First-principles data

Q: What does r²SCAN give for the Nb-W-Co-Cu compound NbWCo9Cu (R3m)?
A: The formation energy is 0.12 eV/atom.